Compound, Space group, System, Theory, Remark, Result
AgLi7O4, "P2/m, #10", -, MACE-MPA-0 (machine-learned potential), -, frequency of the lowest Γ-point optical mode (negative values denote imaginary frequencies) -97.30 1/cm
Ti2PbCN2, "P3m1, #156", -, MACE-MPA-0 (machine-learned potential), -, frequency of the lowest Γ-point optical mode (negative values denote imaginary frequencies) 49.60 1/cm
WC-type molybdenum monophosphide, -, -1.6% biaxial strain in the (0001) plane, PET-MAD-S 1.6 (machine-learned potential), -, frequency of the lowest Γ-point optical mode (negative values denote imaginary frequencies) 346.9 1/cm
ZrGeTe, "P4/nmm, #129", +1.2% uniaxial strain along [001], PBE+D3(BJ), -, frequency of the lowest Γ-point optical mode (negative values denote imaginary frequencies) 97.53 1/cm
K6ZnTe4, "P63mc, #186", -, PET-MAD-S 1.6 (machine-learned potential), -, frequency of the lowest Γ-point optical mode (negative values denote imaginary frequencies) 42.34 1/cm
Al2SeS, "P-6m2, #187", -, PBE+D3(BJ), -, frequency of the lowest Γ-point optical mode (negative values denote imaginary frequencies) 25.55 1/cm; mean clamped-ion dielectric constant 6.360; long-wavelength index of refraction (isotropic average) 2.522; signed birefringence (n_ε − n_ω) -0.334
ScBN2, "P3m1, #156", -, GGA-PBE, doubtful, frequency of the lowest Γ-point optical mode (negative values denote imaginary frequencies) 30.72 1/cm
Ge9Si, "I-4m2, #119", +3.6% shear strain between [001] and [100], PBE+D3, -, frequency of the lowest Γ-point optical mode (negative values denote imaginary frequencies) 60.51 1/cm
NaLaRu2O6, P4/mmm, -, MACE-MPA-0 (machine-learned potential), -, frequency of the lowest Γ-point optical mode (negative values denote imaginary frequencies) 10.13 1/cm
MgZnGe2O6, "R3, #146", -, MACE-MPA-0 (machine-learned potential), -, frequency of the lowest Γ-point optical mode (negative values denote imaginary frequencies) 144.0 1/cm
BaCaTiO4, "I4mm, #107", -, GGA-PBEsol, -, frequency of the lowest Γ-point optical mode (negative values denote imaginary frequencies) -100.8 1/cm; mean clamped-ion dielectric constant 5.238; long-wavelength index of refraction (isotropic average) 2.289; signed birefringence (n_ε − n_ω) -0.046
elemental silicon, -, 2D form, PET-OMAD-S (machine-learned potential), -, frequency of the lowest Γ-point optical mode (negative values denote imaginary frequencies) -46.27 1/cm
gallium(III) arsenide, -, "-3% uniaxial strain along [001], other dimensions held", GGA-PBE, -, frequency of the lowest Γ-point optical mode (negative values denote imaginary frequencies) 266.2 1/cm
ZrTiCo2P2, P-4m2, -, LDA, -, frequency of the lowest Γ-point optical mode (negative values denote imaginary frequencies) 174.0 1/cm
In2AlAsSb2, P3m1, "+3% biaxial strain in the (0001) plane, other dimensions held", LDA, -, frequency of the lowest Γ-point optical mode (negative values denote imaginary frequencies) 37.87 1/cm
RbScF4, "P4/mbm, #127", on the lattice of RbAlF4, GGA-PBE, -, frequency of the lowest Γ-point optical mode (negative values denote imaginary frequencies) -125.1 1/cm; mean clamped-ion dielectric constant 2.391; long-wavelength index of refraction (isotropic average) 1.546; signed birefringence (n_ε − n_ω) 0.013